Task: estimate the r2SCAN+rVV10 result for C10H20Br2GeS4 (P2/c).
Answer: quadrupole coupling size (Br) 242 MHz and highest NQR line (Br) 121 MHz

Task: estimate the DFT (r2SCAN) result for HfMn3 (P3m1).
Answer: largest spin moment within a sphere 3.97 μB

Q: What does DFT (r2SCAN) give for Ba2AuIn5 (Cmcm)?
A: The colour CIELAB (L*) is 81, the colour CIELAB (a*) is 2, the colour CIELAB (b*) is -2 and the colour CIELAB (C*) is 3.

Q: What does DFT (r2SCAN) give for YIr<sub>2</sub>In<sub>5</sub> (Immm)?
A: The interband ε2 (3 eV) is 14 and the interband ε2 (5 eV) is 9.3.

Task: estimate the hybrid DFT (HSE06) result for LaNdCl<sub>6</sub> (P-6) (remark: 4f levels left out).
Answer: calculated band gap 5.69 eV

Q: What does DFT (r2SCAN) give for Zr3TaNi2 (Fmm2)?
A: The field gradient Vzz (Ta) is -11.5 ×10²¹ V/m², the field gradient's asymmetry (Ta) is 0.57, the quadrupole coupling size (Ta) is 879 MHz, the highest NQR line (Ta) is 182 MHz, the field gradient Vzz (Ni) is -1.71 ×10²¹ V/m² and the field gradient's asymmetry (Ni) is 0.71.

Task: estimate the DFT (r2SCAN) result for BaY2GeN4 (Cmcm).
Answer: energy above hull 64 meV/atom, cohesive energy 5.42 eV/atom and density 5.95 g/cm³

Q: What does DFT (r2SCAN) give for WMo<sub>3</sub>Fe<sub>8</sub> (P3m1)?
A: The energy of formation is 0.14 eV/atom.

Q: What does r2SCAN+U give for CeAsO<sub>3</sub> (P2<sub>1</sub>/c)?
A: The calculated least direct gap is 1.83 eV.

Task: estimate the DFT (r2SCAN) result for Ti<sub>4</sub>Mn<sub>3</sub>Ga (P4/mmm).
Answer: states at the Fermi level 0.49 per eV per atom

Task: estimate the DFT (r2SCAN) result for Li<sub>4</sub>BeN<sub>2</sub> (R-3m).
Answer: electrons per atom (filled shells, N 2p) 4.7 and band centre from the valence band top (filled shells, N 2p) -1.76 eV

Q: What does DFT (r2SCAN) give for BaBi(CO<sub>3</sub>)<sub>2</sub> (C2/c)?
A: The mean Bader basin volume (Ba) is 22.9 Å³, the mean Bader basin volume (Bi) is 26.0 Å³, the mean Bader basin volume (C) is 3.2 Å³ and the mean Bader basin volume (O) is 15.6 Å³.

Task: estimate the DFT (r2SCAN) result for Zr<sub>2</sub>Ni<sub>6</sub>Cu (C2/m).
Answer: reflectance (450 nm) 55 %, reflectance (550 nm) 57 %, reflectance (633 nm) 63 % and reflectance (650 nm) 64 %

Task: estimate the DFT (r2SCAN) result for La<sub>3</sub>YGa<sub>4</sub> (P4/mmm).
Answer: states at the Fermi level 0.42 per eV per atom

Task: estimate the DFT (r2SCAN) result for PbPdSi(P<sub>2</sub>O<sub>7</sub>)<sub>2</sub> (P2<sub>1</sub>/m).
Answer: mean Bader basin volume (Pb) 21.7 Å³, mean Bader basin volume (Pd) 18.1 Å³, mean Bader basin volume (Si) 2.4 Å³, mean Bader basin volume (P) 2.8 Å³ and mean Bader basin volume (O) 14.1 Å³

Task: estimate the DFT (r2SCAN) result for KY(NH<sub>2</sub>)<sub>4</sub> (C2/c).
Answer: hole mass (at 4° from c) 3.6 m_e, hole mass (at 4° from the normal to the bc plane) 9.1 m_e and hole mass (along b) 18 m_e